TiTaCr4 (space group F-43m) was studied in HSE06, where its D(E) averaged from about 0.4 eV below to about 0.4 eV above EF equals 0.402 states/eV per atom.

CoCu3Sn6 (space group P3m1) was studied in PBEsol, where its D(E) averaged from about 0.4 eV below to about 0.4 eV above EF equals 0.460 states/eV per atom and its ΔH_mix relative to Cu2Sn3 (P63/mmc) and Co2Sn3 (P63/mmc) equals -4.829 meV atom⁻¹.

Within r2SCAN, Ni substituting for Pd (next to 2 Cr, 8 Pd and 2 Zn) in CrPd6Zn (space group Pmmm) (1 in 24) is found to have a D(E) averaged from about 0.4 eV below to about 0.4 eV above EF of 0.878 states/eV per atom, a spin polarisation in the vicinity of the Fermi level of -9.63 % and a largest local magnetic moment (spin contribution) of 3.469 Bohr magnetons.

Within HSE06, a Si dopant on a Ga site in Ba2Pt3Ga (space group Pmm2) (1 in 4) is found to have a D(E) averaged from about 0.4 eV below to about 0.4 eV above EF of 0.362 states/eV per atom.

Within rVV10, NbMoS2Se2 (space group P-1) (remark: doubtful: it relaxed to a cell whose proportions differ from the given one's by over 8%) is found to have a D(E) averaged from about 0.4 eV below to about 0.4 eV above EF of 0.590 states/eV per atom.

A neutral Al-on-Ti antisite (site 1 of 2) in Ti2Ir2Co2ZnAl (space group P-4m2) (32-atom cell) was studied in r2SCAN, where its D(E) averaged from about 0.4 eV below to about 0.4 eV above EF equals 0.361 states/eV per atom, its spin polarisation in the vicinity of the Fermi level equals 34.96 %, its M_tot per cell equals 3.757 Bohr magnetons and its largest local magnetic moment (spin contribution) equals 1.078 Bohr magnetons.

Neutral Zn on the Ag site (site 1 of 7) in AuAg14Zn (space group Amm2) (32-atom cell) was studied in r2SCAN+D3(BJ)-ATM, where its D(E) averaged from about 0.4 eV below to about 0.4 eV above EF equals 0.248 states/eV per atom.

Within PBEsol, a Zr dopant on a Ti site in TiRhCo4 (space group F-43m) (1 in 4) is found to have a D(E) averaged from about 0.4 eV below to about 0.4 eV above EF of 1.264 states/eV per atom, a spin polarisation in the vicinity of the Fermi level of -57.39 %, a M_tot per cell of 24.56 Bohr magnetons and a largest local magnetic moment (spin contribution) of 1.546 Bohr magnetons.

Nb substituting for Hf in Ba3ScHf2O9 (space group P-3m1) (1 in 4) was studied in PBEsol, where its D(E) averaged from about 0.4 eV below to about 0.4 eV above EF equals 0.491 states/eV per atom.

An Au dopant on a Zn site in LaZnSi (space group P-6m2) (1 in 8) was studied in OFR2, where its D(E) averaged from about 0.4 eV below to about 0.4 eV above EF equals 0.621 states/eV per atom.

Within r2SCAN+SOC, a Cl dopant on a Se site in rock salt ScSe (1 in 16) is found to have a D(E) averaged from about 0.4 eV below to about 0.4 eV above EF of 0.633 states/eV per atom.

Within r2SCAN+rVV10, Ti4CrPd3 (space group P4/mmm) is found to have a D(E) averaged from about 0.4 eV below to about 0.4 eV above EF of 1.075 states/eV per atom.